When CaZnZr2O6 (space group P4/mmm, tetragonal) is calculated with PBE (remark: doubtful), the density of electronic states g(E) within roughly 0.2 eV on either side of the Fermi level is 0.117 states/eV per atom.

We ran LAK on Zr2Ag (space group I4/mmm) (at 4.5 GPa) and found that its density of electronic states g(E) within roughly 0.2 eV on either side of the Fermi level is 0.554 states/eV per atom and its ⟨vF⟩ is 4.543 10⁵ m/s.

When Ag3Cu3Bi2 (space group Pmm2, orthorhombic) (same cell size and shape as Ag3Cu3Sn2) is calculated with PBE, the density of electronic states g(E) within roughly 0.2 eV on either side of the Fermi level is 0.273 states/eV per atom.

We ran LAK on Au3AgIn (space group P3m1, trigonal) (under biaxial strain of +2% in the (0001) plane) and found that its density of electronic states g(E) within roughly 0.2 eV on either side of the Fermi level is 0.295 states/eV per atom.

When Ta (space group Fm-3m, cubic) is calculated with MS2, the density of electronic states g(E) within roughly 0.2 eV on either side of the Fermi level is 1.179 states/eV per atom, the ⟨vF⟩ is 5.792 10⁵ m/s and the structural energy difference ΔE relative to the bcc phase is 265.2 meV/atom.

We ran WC on MnNiP (space group P-62m, hexagonal) and found that its density of electronic states g(E) within roughly 0.2 eV on either side of the Fermi level is 0.640 states/eV per atom, its electron spin polarization in an energy window around EF is -59.31 % and its largest local spin magnetic moment μ_spin is 2.372 μB.

We ran LDA on B20 NiSi (space group P213) (-3% uniaxial strain along [111]) (remark: doubtful: the k-mesh, or the interpolation on it, may be too coarse) and found that its density of electronic states g(E) within roughly 0.2 eV on either side of the Fermi level is 0.340 states/eV per atom.

When Sn2CdSeTe2 (space group P3m1, trigonal) is calculated with r²SCAN (remark: doubtful), the density of electronic states g(E) within roughly 0.2 eV on either side of the Fermi level is 0.048 states/eV per atom.

When Ni5Ga3 (space group Cmmm, orthorhombic) (+3% axial strain along [100] at fixed cross-section) is calculated with WC, the density of electronic states g(E) within roughly 0.2 eV on either side of the Fermi level is 0.483 states/eV per atom, the E_strained − E_unstrained is 7.287 meV/atom and the uniaxial stress σ (positive in tension) is 6.965 GPa.

We ran LDA on CoNi2Si6 (space group P-3m1) and found that its density of electronic states g(E) within roughly 0.2 eV on either side of the Fermi level is 0.180 states/eV per atom.

When Mo2Ru2CN3 (space group P3m1, trigonal) is calculated with LDA, the density of electronic states g(E) within roughly 0.2 eV on either side of the Fermi level is 0.829 states/eV per atom.

When TiSSe (space group P63mc, hexagonal) (same cell size and shape as MoSSe) is calculated with LDA, the density of electronic states g(E) within roughly 0.2 eV on either side of the Fermi level is 0.449 states/eV per atom.